DFT results

We ran hybrid DFT (HSE06) on V2TiO4 [Fd-3m] and found that its bulk modulus in HSE06 is 181 GPa, its shear modulus in HSE06 is 71 GPa and its Young's modulus in HSE06 is 188 GPa.
When popovite (Cu5O10As2) is calculated with hybrid DFT (HSE06), the bulk modulus in HSE06 is 82 GPa, the shear modulus in HSE06 is 44 GPa and the Young's modulus in HSE06 is 111 GPa.